First-principles data

Task: estimate the r2SCAN meta-GGA result for Ti3Nb3Pt2 [Pmm2].
Answer: e-ph coupling constant 0.280 and average distance an electron travels between collisions at 300 K 6.537 nm

Q: What does DFT (PBEsol) give for V6CN5 [#38] (at the lattice parameters of Ta6CN5)?
A: The e-ph coupling constant is 0.226 and the average distance an electron travels between collisions at 300 K is 7.029 nm.

Q: What does r2SCAN meta-GGA give for YCuAg [Cmcm]?
A: The e-ph coupling constant is 0.359 and the average distance an electron travels between collisions at 300 K is 7.591 nm.

Q: What does r2SCAN meta-GGA give for Nb3MoCN2 [#44]?
A: The e-ph coupling constant is 0.910 and the average distance an electron travels between collisions at 300 K is 2.951 nm.